Sr₂Ni(SeO₃)₃ (#2) | DFT-HSE06 | largest absolute integrated magnetization in any Ni atomic sphere 1.72 μ_B
KCaCrBr₆ (#163) | DFT-HSE06 | largest absolute integrated magnetization in any Cr atomic sphere 2.94 μ_B
RaLaFeO4 (I4mm) | DFT-HSE06 | largest absolute integrated magnetization in any Fe atomic sphere 3.84 μ_B | largest absolute integrated magnetization in any O atomic sphere 0.19 μ_B
CaIrO₄ (#7) | DFT-HSE06 | largest absolute integrated magnetization in any Ir atomic sphere 0.98 μ_B | largest absolute integrated magnetization in any O atomic sphere 0.46 μ_B
Sr₄MnTi₃O₁₂ (#229) | DFT-HSE06 | largest absolute integrated magnetization in any Mn atomic sphere 2.60 μ_B
Cr2Ti6O15 (P-1) | DFT-HSE06 | largest absolute integrated magnetization in any Cr atomic sphere 2.40 μ_B
Cu(SO₂)₂(PF₆)₂ (#43) | DFT-HSE06 | largest absolute integrated magnetization in any Cu atomic sphere 0.83 μ_B
Tl2MoF6 (P-3m1) | DFT-HSE06 | largest absolute integrated magnetization in any Mo atomic sphere 1.11 μ_B